Calculated properties

According to optB86b-vdW, the (100) surface of WGeSi [I4mm] (9.8 Å film) (remark: doubtful: it includes the strain energy of another functional's geometry) has a surface energy γ of 2.56 J m⁻².
According to r2SCAN, the (010) surface plane of monoclinic NbVO5 [#8] (t_film = 3.7 Å) has a surface energy γ of 0.58 J m⁻².